| crystal | space group | system | functional | remark | result | experimental value |
|---|---|---|---|---|---|---|
| P | Cmce | neutral vacancy, 48-atom simulation cell | PBE+D3(BJ) | - | electronic density of states near the Fermi level (within about 0.4 eV) 0.107 states/eV per atom | - |
| inverse spinel MgFe2O4 | Imma | Zn incorporated on the Mg sublattice, 1 of 4 replaced | DFT-PBEsol | - | length of lattice vector a 5.866 angstrom; unit cell dimension b 5.866 angstrom; c 8.579 angstrom; mean dopant-site bond length (CN = 4) 1.968 angstrom; per-atom volume change ΔV/V_0 -0.241 % | - |
| HfZrNbN3(11-20) | P3m1 | 7.9 Å thin film | DFT-PBEsol | - | electronic density of states near the Fermi level (within about 0.2 eV) 0.487 states/eV per atom | - |
| ordered In0.25Al0.75As | Amm2 | neutral In-on-As antisite defect (next to 4 Al), 32-atom simulation cell | DFT-PBE | doubtful: the moment doesn't fit the electron count, so bands are partly filled on this k-mesh | total magnetic moment per cell 0.518 μ_B; maximum local spin moment 0.043 μ_B | - |
| cristobalite-type BAsO4 | I-4 | neutral B vacancy, 30-atom cell | DFT-PBE | - | calculated widest gap in the density of states around E_F 1.458 eV; calculated energy gap between occupied and unoccupied states 1.290 eV | - |
| BaCdPF(1 0 0) | P4/nmm | 10.9 Å thin film | DFT-r2SCAN | - | electron affinity (EA) 2.50 eV | - |
| TiPdSi2 | Pmn2_1 | - | DFT-PBE | - | electronic density of states near the Fermi level (within about 0.2 eV) 0.436 states/eV per atom; modulus of rigidity (Hill average) 37.36 GPa; E_Hill 103.1 GPa | - |
| ordered Hf0.75Ti0.25S2 | P2/m | 2D slab, 1-layer | rev-vdW-DF2 | - | formation energy per atom -1.59 eV/atom | - |
| O3-NaTiO2 | - | - | DFT-PBE | - | electronic density of states near the Fermi level (within about 0.2 eV) 0.534 states/eV per atom; mean carrier speed at the Fermi energy 2.905 10⁵ m/s | - |
| MnPd4Zn | P21/m | (010) surface, 4.1 Å film | DFT-PBE | not the ground state | electronic density of states near the Fermi level (within about 0.2 eV) 0.444 states/eV per atom; maximum local spin moment 4.069 μ_B | - |
| Ta4Co2N | Fd-3m | neutral B at an interstitial site, 28-atom cell, μ_i = μ_i(pure element) | DFT-r2SCAN | doubtful | defect formation enthalpy ΔH_f 1.10 eV | - |
| TaTe4 | P4/mcc | - | DFT-r2SCAN | - | formation energy per atom -0.28 eV/atom | - |
| WMoSi4 | C2/m | (100) surface, 11.8 Å film | WC | doubtful: it includes the strain energy of another functional's geometry | surface energy per unit area 2.62 J m⁻² | - |
| ordered Ba1.25Sr0.75ZnS3 | Pm | - | DFT-PBE | - | average electron effective mass 0.49 m0 | - |
| CoNiAl2(1 1 0) | P4/mmm | 8.0 Å thin film | DFT-PBEsol | - | mean nearest-neighbour (NN) spacing 2.417 angstrom; slab thickness between the outermost nuclei 6.206 angstrom; separation of the closest pair of atoms 2.372 angstrom | - |
| Hf2TiCN2(0 1 0) | Imm2 | 6.8 Å thin film | DFT-r2SCAN | - | vacuum work function 2.65 eV | - |
| Pt3NiSi4 | Pm | Ge incorporated on the Si sublattice (next to 2 Ni and 4 Pt), 1 of 16 replaced | DFT-PBE | doubtful: it includes the strain energy of another functional's geometry | energy of substitution 0.56 eV | - |
| As2Te3 | - | S incorporated on the As sublattice (3-fold site) in a sheet, 8.33% S-doped | optB86b-vdW | - | vacuum work function 4.78 eV | - |
| AlCl3 | - | Ge incorporated on the Al sublattice in a sheet, 12.5% Ge-doped | DFT-PBEsol | - | total magnetic moment per cell 1 μ_B; maximum local spin moment 0.264 μ_B | - |
| SrBe3O4 | P-62c | Ba incorporated on the Sr sublattice, 1 of 6 replaced | DFT-PBEsol | doubtful: it includes the strain energy of another functional's geometry | energy of substitution 0.24 eV | - |
| ordered InP0.5Sb0.5(11-20) | P3m1 | 4.4 Å thin film | PW91 | - | electron affinity (EA) 3.51 eV | - |
| ordered HgS0.5Te0.5 | P3m1 | - | SCAN | - | calculated band gap 0.00 eV | - |
| ordered Hg0.5Zn0.5Se | R3m | neutral Zn vacancy, 28-atom simulation cell | DFT-r2SCAN | - | average outward relaxation of the first-neighbor shell around the defect -0.059 angstrom; maximum host-atom displacement 0.252 angstrom | - |
| rock-salt PbS(0 0 1) | - | 14.7 Å thin film | DFT-PBEsol | - | electron affinity (EA) 3.65 eV | PbS (Fm-3m): electron affinity = 4.6 eV (300 K) |
| Hf3Ta3BC5 | P1 | N incorporated on the C sublattice (site 1 of 5), 1 of 15 replaced | DFT-r2SCAN | doubtful: it includes the strain energy of another functional's geometry | energy of substitution -1.25 eV | - |
| Lu2LaYB16 | Pm | - | DFT (LDA) | doubtful: it includes the strain energy of another functional's geometry | alloy formation enthalpy from the Pmc21 parent compounds LuLaB8 and LuYB8 2.321 meV/atom | - |
| ilmenite CdSnO3 | R-3 | (11-20) surface, 11.0 Å film | DFT-PBEsol | - | valence band maximum below the vacuum level 6.87 eV | - |
| Al2TeSe | - | Sb substituting for Se in a sheet, 1 in 9 | DFT-PBEsol | - | length of lattice vector a 3.931 angstrom; thickness between the outermost atoms 5.050 angstrom; mean dopant-site bond length (CN = 3) 2.638 angstrom; per-atom area change ΔA/A_0 1.766 % | - |
| CoNiAs2 | P-3m1 | - | DFT-PBE | - | volume per atom 14.1 Å³/atom | - |
| TiTaNbC3(11-20) | P3m1 | 4.6 Å thin film | DFT-r2SCAN | - | electronic density of states near the Fermi level (within about 0.2 eV) 0.497 states/eV per atom | - |
| ordered Cd0.5Zn0.5O(11-20) | P3m1 | 6.9 Å thin film | WC | - | electron affinity (EA) 4.99 eV | - |
| cubic Y2O3 | - | Ti incorporated on the Y sublattice (site 2 of 2), 1 of 16 replaced | DFT-PBE | - | length of lattice vector a 10.57 angstrom; mean dopant-site bond length (CN = 6) 2.144 angstrom; per-atom volume change ΔV/V_0 -1.740 % | - |